Computed values

Ti₂ZrN₃ (space group Immm, No. 71), (001) slab, 9.3 Å film | rev-vdW-DF2 | computed band gap: 0.0 eV